When rhodium triarsenide (Im-3) is calculated with r²SCAN+rVV10, the heat of formation is -0.5 eV/atom. When ZnLuKTe3 (Cmcm) is calculated with r²SCAN+rVV10, the heat of formation is -1.2 eV/atom.